Simulation summary

TiO₂ in I4₁/amd, No. 141, anatase structure, in shear on (011) along [100], other stresses relaxed / PBEsol / Cauchy shear stress at 14% shear strain: 7.24 GPa / Cauchy shear stress at 17.5% shear strain: 5.22 GPa
CaO in Fm-3m, in shear on (111) along [11-2], other stresses relaxed / PBEsol (remark: past the first instability in r2SCAN) / Cauchy shear stress at 21% shear strain: 16.1 GPa / Cauchy shear stress at 24.5% shear strain: 17.8 GPa / Cauchy shear stress at 28% shear strain: 19.3 GPa / Cauchy shear stress at 31.5% shear strain: 20.4 GPa / Cauchy shear stress at 35% shear strain: 21.1 GPa / Cauchy shear stress at 38.5% shear strain: 21.5 GPa
V₂AlC in P6₃/mmc, No. 194, MAX-phase structure, in shear on (0001) along [2-1-10], other stresses relaxed / r2SCAN / Cauchy shear stress at 1.4% shear strain: 2.24 GPa / Cauchy shear stress at 3.5% shear strain: 5.49 GPa / Cauchy shear stress at 7% shear strain: 10.4 GPa / Cauchy shear stress at 10.5% shear strain: 14.2 GPa / Cauchy shear stress at 12.2% shear strain: 15.4 GPa / Cauchy shear stress at 14% shear strain: 16.0 GPa
Ge in Fd3̄m, No. 227, ordered substitutional alloy with S occupying 1/16 of the Ge sites, neutral Ge15S cell of symmetry F-43m, in shear on (111) along [11-2], other stresses relaxed / RPBE / Cauchy shear stress at 21% shear strain: 3.30 GPa / Cauchy shear stress at 24.5% shear strain: 3.46 GPa / Cauchy shear stress at 26.5% shear strain: 3.50 GPa / Cauchy shear stress at 28% shear strain: 3.48 GPa / Cauchy shear stress at 29.8% shear strain: 3.38 GPa / Cauchy shear stress at 31.5% shear strain: 3.12 GPa
BeSe in F-43m, in shear on (111) along [-1-12], other stresses relaxed / PBEsol / Cauchy shear stress at 21% shear strain: 11.0 GPa / Cauchy shear stress at 24.5% shear strain: 12.5 GPa / Cauchy shear stress at 28% shear strain: 13.7 GPa / Cauchy shear stress at 31.5% shear strain: 14.3 GPa / Cauchy shear stress at 33.2% shear strain: 14.1 GPa / Cauchy shear stress at 35% shear strain: 13.0 GPa
Hf in P6₃/mmc, No. 194, in shear on (0001) along [2-1-10], other stresses relaxed / PBEsol / Cauchy shear stress at 1.4% shear strain: 0.74 GPa / Cauchy shear stress at 3.5% shear strain: 1.81 GPa / Cauchy shear stress at 7% shear strain: 3.39 GPa / Cauchy shear stress at 10.5% shear strain: 4.60 GPa / Cauchy shear stress at 14% shear strain: 5.39 GPa / Cauchy shear stress at 17.5% shear strain: 5.60 GPa
PtAl2 in Fm-3m, fluorite-type structure, under a constant hydrostatic pressure of 4 GPa, in shear on (001) along [110], other stresses relaxed, stress and strain counted from the hydrostatic state / r2SCAN (remark: past the first instability in r2SCAN) / Cauchy shear stress at 10.5% shear strain: 5.00 GPa / Cauchy shear stress at 14% shear strain: 6.26 GPa / Cauchy shear stress at 17.5% shear strain: 7.11 GPa / Cauchy shear stress at 21% shear strain: 7.89 GPa / Cauchy shear stress at 24.5% shear strain: 8.83 GPa / Cauchy shear stress at 28% shear strain: 9.72 GPa
RuSi in Pm3̄m, No. 221, under a constant hydrostatic pressure of 4 GPa, in shear on (110) along [001], other stresses relaxed, stress and strain counted from the hydrostatic state / PBEsol / Cauchy shear stress at 1.4% shear strain: 1.18 GPa / Cauchy shear stress at 3.5% shear strain: 3.20 GPa / Cauchy shear stress at 7% shear strain: 6.94 GPa / Cauchy shear stress at 10.5% shear strain: 10.6 GPa
HfN in Fm3̄m, No. 225, in shear on (110) along [1-10], other stresses relaxed / PBEsol (remark: past the first instability in r2SCAN) / Cauchy shear stress at 10.5% shear strain: 24.6 GPa / Cauchy shear stress at 14% shear strain: 27.7 GPa / Cauchy shear stress at 16.3% shear strain: 28.1 GPa / Cauchy shear stress at 17.5% shear strain: 28.1 GPa / Cauchy shear stress at 19.2% shear strain: 27.4 GPa / Cauchy shear stress at 21% shear strain: 27.0 GPa
AlN in P63mc, ordered alloy with O on 1 of 8 N sites, wurtzite structure, neutral Al8N7O cell of symmetry Cm, in shear on (10-10) along [-12-10], other stresses relaxed / PBEsol (remark: may be of another magnetic state; the cell distorts with no load, and only one orientation of that was followed) / Cauchy shear stress at 1.4% shear strain: 1.50 GPa / Cauchy shear stress at 3.5% shear strain: 3.73 GPa / Cauchy shear stress at 7% shear strain: 7.22 GPa / Cauchy shear stress at 10.5% shear strain: 10.3 GPa / Cauchy shear stress at 14% shear strain: 12.6 GPa / Cauchy shear stress at 17.5% shear strain: 14.0 GPa
AlAs in F4̄3m, No. 216, in shear on (001) along [100], other stresses relaxed / RPBE / Cauchy shear stress at 1.4% shear strain: 0.71 GPa / Cauchy shear stress at 3.5% shear strain: 1.77 GPa / Cauchy shear stress at 7% shear strain: 3.53 GPa / Cauchy shear stress at 10.5% shear strain: 5.25 GPa / Cauchy shear stress at 14% shear strain: 6.93 GPa / Cauchy shear stress at 17.5% shear strain: 8.53 GPa
HfS₂ in P3̄m1, No. 164, 1T polytype, in shear on (0001) along [-1100], other stresses relaxed / r²SCAN+rVV10 (remark: the indices depend on the axes' setting, which may be turned 180° about c from the usual one) / Cauchy shear stress at 1.4% shear strain: 0.15 GPa / Cauchy shear stress at 3.5% shear strain: 0.38 GPa / Cauchy shear stress at 7% shear strain: 0.72 GPa / Cauchy shear stress at 10.5% shear strain: 0.90 GPa / Cauchy shear stress at 12.2% shear strain: 0.91 GPa / Cauchy shear stress at 14% shear strain: 0.90 GPa
Ni in Fm3̄m, No. 225, in shear on (111) along [-1-12], other stresses relaxed / PBEsol (remark: past the first instability in PBEsol) / Cauchy shear stress at 17.5% shear strain: 15.7 GPa / Cauchy shear stress at 21% shear strain: 17.4 GPa / Cauchy shear stress at 24.5% shear strain: 18.1 GPa / Cauchy shear stress at 28% shear strain: 18.0 GPa / Cauchy shear stress at 31.5% shear strain: 17.2 GPa
NiAl in Pm3̄m, No. 221, under a constant hydrostatic pressure of 4 GPa, in shear on (110) along [001], other stresses relaxed, stress and strain counted from the hydrostatic state / r2SCAN (remark: past the first instability in r2SCAN) / Cauchy shear stress at 21% shear strain: 19.8 GPa / Cauchy shear stress at 24.5% shear strain: 20.2 GPa / Cauchy shear stress at 28% shear strain: 20.0 GPa / Cauchy shear stress at 31.5% shear strain: 19.2 GPa
RhAl in Pm3̄m, No. 221, in shear on (110) along [1-11], other stresses relaxed / RPBE / Cauchy shear stress at 21% shear strain: 10.8 GPa / Cauchy shear stress at 24.5% shear strain: 11.7 GPa / Cauchy shear stress at 28% shear strain: 12.1 GPa / Cauchy shear stress at 31.5% shear strain: 11.8 GPa
NbSi₂ in P6₂22, No. 180, C40 structure, in shear on (0001) along [01-10], other stresses relaxed / PBEsol / Cauchy shear stress at 19.9% shear strain: 21.9 GPa / Cauchy shear stress at 20.5% shear strain: 21.9 GPa / Cauchy shear stress at 21% shear strain: 21.9 GPa / Cauchy shear stress at 21.9% shear strain: 21.3 GPa / Cauchy shear stress at 22.8% shear strain: 20.1 GPa / Cauchy shear stress at 24.5% shear strain: 18.5 GPa
GaN in F4̄3m, No. 216, in shear on (111) along [11-2], other stresses relaxed / r2SCAN / Cauchy shear stress at 21% shear strain: 11.0 GPa / Cauchy shear stress at 24.5% shear strain: 12.1 GPa / Cauchy shear stress at 28% shear strain: 13.2 GPa / Cauchy shear stress at 31.5% shear strain: 14.2 GPa / Cauchy shear stress at 35% shear strain: 15.3 GPa / Cauchy shear stress at 38.5% shear strain: 16.3 GPa
AlSb in F4̄3m, No. 216, in shear on (111) along [11-2], other stresses relaxed / RPBE / Cauchy shear stress at 1.4% shear strain: 0.34 GPa / Cauchy shear stress at 3.5% shear strain: 0.80 GPa / Cauchy shear stress at 7% shear strain: 1.51 GPa / Cauchy shear stress at 10.5% shear strain: 2.13 GPa / Cauchy shear stress at 14% shear strain: 2.66 GPa / Cauchy shear stress at 17.5% shear strain: 3.10 GPa
BAs in F-43m, under a constant hydrostatic pressure of 8 GPa, in shear on (111) along [11-2], other stresses relaxed, stress and strain counted from the hydrostatic state / PBEsol / Cauchy shear stress at 21% shear strain: 15.6 GPa / Cauchy shear stress at 24.5% shear strain: 16.5 GPa / Cauchy shear stress at 28% shear strain: 17.0 GPa / Cauchy shear stress at 31.5% shear strain: 17.5 GPa / Cauchy shear stress at 33.2% shear strain: 17.7 GPa / Cauchy shear stress at 34.1% shear strain: 17.7 GPa
TiAl in P4/mmm, No. 123, L10 structure, in shear on (111) along [1-10], other stresses relaxed / RPBE / Cauchy shear stress at 21% shear strain: 7.10 GPa / Cauchy shear stress at 22.8% shear strain: 6.96 GPa / Cauchy shear stress at 24.5% shear strain: 6.46 GPa
Mo₃Si in Pm3̄n, No. 223, Cr3Si-type structure, in shear on (001) along [010], other stresses relaxed / PBEsol / Cauchy shear stress at 1.4% shear strain: 1.63 GPa / Cauchy shear stress at 3.5% shear strain: 4.07 GPa / Cauchy shear stress at 7% shear strain: 8.13 GPa / Cauchy shear stress at 10.5% shear strain: 12.0 GPa / Cauchy shear stress at 14% shear strain: 15.5 GPa / Cauchy shear stress at 17.5% shear strain: 18.3 GPa
MgAl₂O₄ in Fd3̄m, No. 227, spinel structure, in shear on (111) along [11-2], other stresses relaxed / RPBE (remark: past the first instability in r2SCAN) / Cauchy shear stress at 35% shear strain: 13.6 GPa / Cauchy shear stress at 38.5% shear strain: 15.4 GPa / Cauchy shear stress at 42% shear strain: 17.4 GPa / Cauchy shear stress at 45.5% shear strain: 19.0 GPa / Cauchy shear stress at 49% shear strain: 20.2 GPa / Cauchy shear stress at 52.5% shear strain: 19.6 GPa
CoFe in Pm3̄m, No. 221, in shear on (112) along [-1-11], other stresses relaxed / r2SCAN / Cauchy shear stress at 1.4% shear strain: 1.39 GPa / Cauchy shear stress at 3.5% shear strain: 3.24 GPa / Cauchy shear stress at 7% shear strain: 6.06 GPa / Cauchy shear stress at 10.5% shear strain: 8.62 GPa / Cauchy shear stress at 14% shear strain: 10.4 GPa / Cauchy shear stress at 17.5% shear strain: 11.5 GPa
Pd₂Al₃ in P3̄m1, No. 164, D513 structure, in shear on (10-11) along [-12-10], other stresses relaxed / PBEsol (remark: the indices depend on the axes' setting, which may be turned 180° about c from the usual one) / Cauchy shear stress at 21% shear strain: 12.2 GPa